HfNi, (010) film, about 15 Å thick, with Ti for the outermost Hf | GGA-PBEsol | density of states within about 0.2 eV of the Fermi level 0.932 states/eV per atom
PtAgCuZn(110) surface in Pmm2, orthorhombic, slab thickness = 8.9 Å | r2SCAN+D3(BJ)-ATM+SOC (remark: doubtful: it includes the strain energy of another functional's geometry) | surface energy 1.39 J/m2